First-principles data

r2SCAN meta-GGA run on InAl5PAs5 in P3m1 finished: atomic volume = 23 Å³ per atom
PET-OMat-S (machine-learned potential) run on WTaMoCo5 in Cm finished: atomic volume = 13 Å³ per atom